Computed values

Formula	Space group	Case	Method	Remark	γ_surf [J m-2]
Mn2SnF6	P-31m, no. 162	(11-20) surface, 11.1 Å film	PET-OMat-S (machine-learned potential)	-	0.32
Pt5Cu	Cmmm	(010) surface, 17.4 Å film	WC	doubtful: it includes the strain energy of another functional's geometry	2.11
Ba2MgP2	Cmc21, no. 36	(100) surface, 4.4 Å film	HSE06	-	0.57
CaCo2Sb2	I4/mmm, no. 139	(101) surface, 11.8 Å film	PBEsol	doubtful	1.12